Calculated properties

Calculations on CoSnCl₄F₂ (P1̄, triclinic) with SevenNet-0 (machine-learned potential) yield an elastic Debye temperature of 250.8 K.

With GGA-PBEsol, we obtain for ordered Ta₀.₅Nb₀.₅Sb (Pmm2, orthorhombic) an elastic Debye temperature of 303.1 K.

Calculations on MgAg₂SiTe₄ (I4̄, tetragonal) with HISS yield an elastic Debye temperature of 183.2 K.

With GGA-PBEsol, we obtain for FeMn₃B₂ (Fmm2, orthorhombic) an elastic Debye temperature of 738.8 K.

Calculations on In3BP4 (Amm2) with PET-MAD-S 1.6 (machine-learned potential) yield an elastic Debye temperature of 328.2 K.

With GGA-PBEsol, we obtain for Ti2NbCuAl4 (Pmmm) an elastic Debye temperature of 537.2 K.

Calculations on ordered In₀.₅Ga₀.₅P₀.₅As₀.₅ (P3m1, trigonal) with GGA-PBEsol yield an elastic Debye temperature of 307.2 K.

Calculations on LaHfRh2 (P4/mmm) with GGA-PBEsol yield an elastic Debye temperature of 213.2 K.

With GGA-PBEsol, we obtain for ScAl₂Si (Cmcm, orthorhombic) an elastic Debye temperature of 536.9 K.

With GGA-PBEsol, we obtain for In3AsS3 (Cm) an elastic Debye temperature of 187.2 K.

Calculations on RuSbAs (P2₁/c, monoclinic) with r²SCAN yield an elastic Debye temperature of 285.4 K.

With GGA-PBEsol, we obtain for Ti₂WAl₅ (Pmmm, orthorhombic) an elastic Debye temperature of 485.2 K.

With GGA-PBEsol, we obtain for SrLa2Cu (P4mm) an elastic Debye temperature of 182.7 K.

With GGA-PBEsol, we obtain for B2Al3N3P2 (R3m) an elastic Debye temperature of 619.0 K.

Calculations on GaAl₅P₅As (Cm, monoclinic) with GFN1-xTB (tight binding) yield an elastic Debye temperature of 429.8 K.

With GGA-PBEsol, we obtain for K₂Cd₂SnTe₄ (C2/m, monoclinic) an elastic Debye temperature of 151.2 K.

With LDA, we obtain for CaSnSe₂ (R3̄m, rhombohedral) an elastic Debye temperature of 280.2 K.

Calculations on ordered CaC₂N₂Se₁.₅S₀.₅ (P1, triclinic) with GGA-PBEsol yield an elastic Debye temperature of 294.9 K.

Calculations on RbIrS₂ (R3m, rhombohedral) with GGA-PBEsol yield an elastic Debye temperature of 295.5 K.

With PET-OMat-S (machine-learned potential), we obtain for SnGeSi₄ (Imm2, orthorhombic) an elastic Debye temperature of 406.9 K.

Calculations on WNi3 (P63/mmc) with SevenNet-l3i5 (machine-learned potential) yield an elastic Debye temperature of 332.6 K.

Calculations on Sc₂ZnHfO₆ (R3, rhombohedral) with GGA-PBEsol yield an elastic Debye temperature of 480.1 K.

Calculations on Ru₅PtAl₆ (C2/m, monoclinic) with MACE-MPA-0 (machine-learned potential) yield an elastic Debye temperature of 526.8 K.

With rVV10, we obtain for PbCdSe₂ (P3m1, trigonal) an elastic Debye temperature of 119.8 K.